We ran scalar-relativistic Hartree-Fock on an isolated neutral Cl–Pb atom pair (head-on impact, CM-frame energies, lowest electronic state obtained) (remark: not checked against measurements) and found that its r_min at 300 eV is 0.870 angstrom, its r_min at 1000 eV is 0.626 angstrom and its r_min at 3000 eV is 0.436 angstrom.
When an isolated neutral Co–W atom pair (head-on impact, CM-frame energies, lowest electronic state obtained) is calculated with scalar-relativistic r²SCAN (remark: not checked against measurements), the r_min at 300 eV is 0.845 angstrom, the r_min at 1000 eV is 0.641 angstrom and the r_min at 3000 eV is 0.4669 angstrom.
We ran scalar-relativistic r²SCAN on an isolated neutral Se–Cs atom pair (head-on impact, CM-frame energies, lowest electronic state obtained) (remark: not checked against measurements) and found that its r_min at 1 eV is 2.143 angstrom, its r_min at 3 eV is 2.028 angstrom, its r_min at 10 eV is 1.804 angstrom, its r_min at 30 eV is 1.535 angstrom, its r_min at 100 eV is 1.219 angstrom and its r_min at 300 eV is 0.936 angstrom.
When an isolated neutral Be–Fe atom pair (head-on impact, CM-frame energies, lowest electronic state obtained) is calculated with scalar-relativistic ωB97M-V (remark: not checked against measurements), the r_min at 1 eV is 1.668 angstrom, the r_min at 3 eV is 1.387 angstrom, the r_min at 10 eV is 1.119 angstrom, the r_min at 30 eV is 0.879 angstrom, the r_min at 100 eV is 0.656 angstrom and the r_min at 300 eV is 0.4618 angstrom.
When an isolated neutral As–Bi atom pair (head-on impact, CM-frame energies, lowest electronic state obtained) is calculated with scalar-relativistic Hartree-Fock (remark: not checked against measurements; lacks spin-orbit coupling, which matters here), the r_min at 1 eV is 2.113 angstrom, the r_min at 3 eV is 1.970 angstrom, the r_min at 10 eV is 1.742 angstrom, the r_min at 30 eV is 1.494 angstrom and the r_min at 100 eV is 1.201 angstrom.
When an isolated neutral Mn–Ge atom pair (head-on impact, CM-frame energies, lowest electronic state obtained) is calculated with scalar-relativistic CCSD(T) (remark: not checked against measurements; less sure, as one determinant describes the pair poorly), the r_min at 100 eV is 1.003 angstrom.
When an isolated pair of neutral N and Nb atoms (lowest electronic state found, head-on collision, by centre-of-mass energy) is calculated with scalar-relativistic MP2 (remark: not checked against measurements), the r_min at 1 eV is 1.265 angstrom, the r_min at 3 eV is 1.232 angstrom, the r_min at 10 eV is 1.146 angstrom, the r_min at 30 eV is 1.011 angstrom, the r_min at 300 eV is 0.627 angstrom and the r_min at 1000 eV is 0.4176 angstrom.
When an isolated pair of neutral Na and Y atoms (lowest electronic state found, head-on collision, by centre-of-mass energy) is calculated with scalar-relativistic r²SCAN (remark: not checked against measurements), the r_min at 1 eV is 2.258 angstrom, the r_min at 3 eV is 1.944 angstrom, the r_min at 10 eV is 1.593 angstrom, the r_min at 30 eV is 1.285 angstrom, the r_min at 100 eV is 0.949 angstrom and the r_min at 300 eV is 0.699 angstrom.
When an isolated neutral O–Ir atom pair (head-on impact, CM-frame energies, lowest electronic state obtained) is calculated with scalar-relativistic ωB97M-V (remark: not checked against measurements), the r_min at 300 eV is 0.683 angstrom, the r_min at 1000 eV is 0.486 angstrom and the r_min at 3000 eV is 0.3297 angstrom.
When an isolated neutral Cl–La atom pair (head-on impact, CM-frame energies, lowest electronic state obtained) is calculated with scalar-relativistic Hartree-Fock (remark: not checked against measurements), the r_min at 1 eV is 1.952 angstrom, the r_min at 3 eV is 1.875 angstrom, the r_min at 10 eV is 1.701 angstrom, the r_min at 30 eV is 1.460 angstrom, the r_min at 100 eV is 1.152 angstrom and the r_min at 300 eV is 0.860 angstrom.
We ran scalar-relativistic ωB97M-V on an isolated neutral Tc–W atom pair (head-on impact, CM-frame energies, lowest electronic state obtained) (remark: not checked against measurements) and found that its r_min at 300 eV is 0.938 angstrom, its r_min at 1000 eV is 0.713 angstrom and its r_min at 3000 eV is 0.526 angstrom.
We ran scalar-relativistic LDA on an isolated neutral Sn–La atom pair (head-on impact, CM-frame energies, lowest electronic state obtained) (remark: not checked against measurements) and found that its r_min at 1 eV is 2.108 angstrom, its r_min at 3 eV is 2.019 angstrom, its r_min at 10 eV is 1.835 angstrom, its r_min at 30 eV is 1.593 angstrom, its r_min at 100 eV is 1.276 angstrom and its r_min at 300 eV is 1.001 angstrom.
When an isolated neutral I–Ir atom pair (head-on impact, CM-frame energies, lowest electronic state obtained) is calculated with scalar-relativistic LDA (remark: not checked against measurements), the r_min at 300 eV is 1.014 angstrom, the r_min at 1000 eV is 0.762 angstrom and the r_min at 3000 eV is 0.562 angstrom.
When an isolated pair of neutral Ge and Sr atoms (lowest electronic state found, head-on collision, by centre-of-mass energy) is calculated with scalar-relativistic ωB97M-V (remark: not checked against measurements), the r_min at 1 eV is 2.257 angstrom, the r_min at 3 eV is 2.017 angstrom, the r_min at 10 eV is 1.694 angstrom, the r_min at 30 eV is 1.406 angstrom, the r_min at 100 eV is 1.099 angstrom and the r_min at 300 eV is 0.838 angstrom.
When an isolated pair of neutral Mn and Cs atoms (lowest electronic state found, head-on collision, by centre-of-mass energy) is calculated with scalar-relativistic PBE0 (remark: not checked against measurements), the r_min at 1 eV is 2.561 angstrom, the r_min at 3 eV is 2.108 angstrom, the r_min at 10 eV is 1.715 angstrom, the r_min at 30 eV is 1.416 angstrom, the r_min at 100 eV is 1.115 angstrom and the r_min at 300 eV is 0.868 angstrom.
When an isolated neutral C–Bi atom pair (head-on impact, CM-frame energies, lowest electronic state obtained) is calculated with scalar-relativistic r²SCAN (remark: not checked against measurements), the r_min at 300 eV is 0.685 angstrom, the r_min at 1000 eV is 0.4688 angstrom and the r_min at 3000 eV is 0.3095 angstrom.
We ran scalar-relativistic LDA on an isolated pair of neutral He and V atoms (lowest electronic state found, head-on collision, by centre-of-mass energy) (remark: not checked against measurements) and found that its r_min at 1000 eV is 0.2128 angstrom and its r_min at 3000 eV is 0.1107 angstrom.
When an isolated neutral V–Rb atom pair (head-on impact, CM-frame energies, lowest electronic state obtained) is calculated with scalar-relativistic CCSD(T) (remark: not checked against measurements; less sure, as one determinant describes the pair poorly), the r_min at 1 eV is 2.257 angstrom and the r_min at 3 eV is 1.953 angstrom.
We ran scalar-relativistic ωB97M-V on an isolated neutral He–Ni atom pair (head-on impact, CM-frame energies, lowest electronic state obtained) (remark: not checked against measurements) and found that its r_min at 1 eV is 1.470 angstrom, its r_min at 3 eV is 1.178 angstrom, its r_min at 10 eV is 0.948 angstrom, its r_min at 30 eV is 0.747 angstrom, its r_min at 100 eV is 0.527 angstrom and its r_min at 300 eV is 0.3614 angstrom.
When an isolated neutral F–Rh atom pair (head-on impact, CM-frame energies, lowest electronic state obtained) is calculated with scalar-relativistic Hartree-Fock (remark: not checked against measurements), the r_min at 1000 eV is 0.4652 angstrom and the r_min at 3000 eV is 0.3037 angstrom.
When an isolated neutral Si–Rb atom pair (head-on impact, CM-frame energies, lowest electronic state obtained) is calculated with scalar-relativistic LDA (remark: not checked against measurements), the r_min at 1 eV is 2.135 angstrom, the r_min at 3 eV is 1.910 angstrom, the r_min at 10 eV is 1.613 angstrom, the r_min at 30 eV is 1.333 angstrom, the r_min at 100 eV is 1.025 angstrom and the r_min at 300 eV is 0.741 angstrom.
When an isolated pair of neutral Ne and Y atoms (lowest electronic state found, head-on collision, by centre-of-mass energy) is calculated with scalar-relativistic PBE0 (remark: not checked against measurements), the r_min at 1 eV is 2.066 angstrom, the r_min at 3 eV is 1.766 angstrom, the r_min at 10 eV is 1.477 angstrom, the r_min at 30 eV is 1.207 angstrom, the r_min at 100 eV is 0.906 angstrom and the r_min at 300 eV is 0.682 angstrom.
We ran scalar-relativistic Hartree-Fock on an isolated neutral Al–Br atom pair (head-on impact, CM-frame energies, lowest electronic state obtained) (remark: not checked against measurements) and found that its r_min at 1 eV is 1.726 angstrom, its r_min at 3 eV is 1.653 angstrom, its r_min at 10 eV is 1.493 angstrom, its r_min at 30 eV is 1.269 angstrom, its r_min at 100 eV is 0.961 angstrom and its r_min at 300 eV is 0.711 angstrom.
When an isolated neutral Cd–Lu atom pair (head-on impact, CM-frame energies, lowest electronic state obtained) is calculated with scalar-relativistic PBE0 (remark: not checked against measurements), the r_min at 1000 eV is 0.723 angstrom and the r_min at 3000 eV is 0.533 angstrom.